Calculated properties

Within rev-vdW-DF2, the reaction Ir(hfac)(CO)2* → Ir(CF3C(O)CC(CF3)O)(CO)2* + H* on Ir(111) precovered with 5.6 CO per nm² (1.61 nm² cell, hfac: hexafluoroacetylacetonate) (remark: this method missed its lab check on clean surfaces' barriers; it binds differently on the clean surface) is found to have a TS energy shift, covered minus clean surface, gas-referenced of 1.03 eV.
cleavage of SiH3N(CH3)2* into SiH2N(CH3)2* and H* on CsCl-structured RuSi(110) with Ru/Si termination and 14.4 preadsorbed Si per nm² (0.97 nm² surface supercell) was studied in rev-vdW-DF2 (remark: this method missed its lab check on clean surfaces' barriers; the surface itself rearranges; it binds differently on the clean surface), where its TS energy shift, covered minus clean surface, gas-referenced equals 2.13 eV.
Within optB88-vdW//rev-vdW-DF2, the reaction Rh(Me-amd)(CO)2* + O* → Rh(CO)2* + CH3NC(CH3)(O)NCH3* on Rh(111) precovered with 10.2 O per nm² (1.57 nm² cell, Me-amd: N,N'-dimethylacetamidinate) (remark: the same calculation in rev-vdW-DF2 missed its lab check on clean surfaces' barriers; the barrier may be too high, as the path starts above the reactants' lowest state; DFT didn't follow the whole path; the clean surface's cell may differ in width; the clean surface's value is doubtful) is found to have a TS energy shift, covered minus clean surface, gas-referenced of 5.33 eV.
Within RPBE//rev-vdW-DF2, H2(ads) → 2 H(ads) on Ru(0001) with 6.9 preadsorbed Cl atoms per nm² (1.02 nm² surface supercell) (remark: it binds differently on the clean surface) is found to have a TS energy shift, covered minus clean surface, gas-referenced of 0.69 eV.
Cl loss from Ti(CH3)Cl3* to give Ti(CH3)Cl2* and Cl* on the Al-terminated (110) facet of Al3Ti already carrying 17.9 Ti adatoms per nm² (1.4 nm² surface supercell) was studied in r2SCAN+rVV10//rev-vdW-DF2 (remark: the same calculation in rev-vdW-DF2 missed its lab check on clean surfaces' barriers; the surface itself rearranges; the program warned about an electronic state; the clean surface was searched harder than the layer), where its TS energy shift, covered minus clean surface, gas-referenced equals -4.95 eV.
Within r2SCAN+rVV10//rev-vdW-DF2, the dissociation of Si3H8* into SiH3SiH2* and SiH3* on the Si-terminated TaSi2(10-12) slab precovered by CH3 at 7.9 per nm² (1.53 nm² surface supercell) (remark: the same calculation in rev-vdW-DF2 missed its lab check on clean surfaces' barriers; the layer has a lower arrangement that the search missed; the surface itself rearranges; counts from the reactant's rearranged layer; the top may be too high, as its layer is in a higher form than the reactant's; it binds differently on the clean surface; the clean surface's value is doubtful; further bonds break past the saddle) is found to have a TS energy shift, covered minus clean surface, gas-referenced of 2.09 eV.
the reaction CH3OH* + I* → CH3O* + HI* on Mo(321) precovered with 5.4 I per nm² (1.11 nm² cell) was studied in r2SCAN+rVV10//rev-vdW-DF2 (remark: the same calculation in rev-vdW-DF2 missed its lab check on clean surfaces' barriers; it binds differently on the clean surface), where its TS energy shift, covered minus clean surface, gas-referenced equals 1.60 eV.
the reaction NiCp(NO)* → Ni(cyclo[CCHCHCHCH])(NO)* + H* on Si-terminated NiSi2(111) precovered with 2.6 N(CH3)2 per nm² (1.15 nm² surface supercell) was studied in rev-vdW-DF2 (remark: this method missed its lab check on clean surfaces' barriers; the barrier may be too low, as DFT didn't follow the whole path; it binds differently on the clean surface), where its TS energy shift, covered minus clean surface, gas-referenced equals 0.43 eV.
ScI3* dissociation to ScI2* and I* on the Al/Sc-terminated Al3Sc(111) surface at a preadsorbed CH3 coverage of 8.6 nm⁻² (1.16 nm² surface supercell) was studied in rev-vdW-DF2 (remark: this method missed its lab check on clean surfaces' barriers; it binds differently on the clean surface), where its TS energy shift, covered minus clean surface, gas-referenced equals 3.05 eV.
Within optB88-vdW//rev-vdW-DF2, the reaction RhCl(CO)2* → RhCl(CO)* + CO* on Si-terminated MnP-type RhSi(011) (axes b < a < c) precovered with 20.2 Rh per nm² (1.58 nm² surface supercell) (remark: the same calculation in rev-vdW-DF2 missed its lab check on clean surfaces' barriers; the surface itself rearranges; the clean surface's value is doubtful) is found to have a TS energy shift, covered minus clean surface, gas-referenced of -1.66 eV.
Within optB88-vdW//rev-vdW-DF2, the dissociation of adsorbed SiH2Cl2 into adsorbed SiH2Cl and adsorbed Cl on the Si-terminated (10-12) surface of NbSi2 precovered with 9.1 Cl per nm² (1.53 nm² surface supercell) (remark: the same calculation in rev-vdW-DF2 missed its lab check on clean surfaces' barriers; the layer has a lower arrangement that the search missed; the surface itself rearranges; counts from the reactant's rearranged layer; the top may be too high, as its layer is in a higher form than the reactant's; the search may have missed a lower arrangement of the layer; may include a further rebuilding of the surface; only an estimate, as no saddle converged; it binds differently on the clean surface) is found to have a TS energy shift, covered minus clean surface, gas-referenced of 2.00 eV.
Within optB88-vdW//rev-vdW-DF2, adsorbed Si2H6 reacting with adsorbed I to give adsorbed SiH3SiH2 plus adsorbed HI on the Si-terminated (110) surface of Mo3Si precovered with 5.9 I per nm² (1.35 nm² surface supercell) (remark: the same calculation in rev-vdW-DF2 missed its lab check on clean surfaces' barriers; the barrier may be too high, as the path starts above the reactants' lowest state; the layer rearranges into a higher form than its reference, and a lower one may exist; it binds differently on the clean surface) is found to have a TS energy shift, covered minus clean surface, gas-referenced of 2.51 eV.